Simulation summary

We ran r²SCAN+U on Cu1 F9 Pd2 Rb3 (space group C2/m) and found that its number of 2p electrons per fluorine atom in filled states is 5.7 and its occupied F 2p band centre relative to the VBM is -3.85 eV.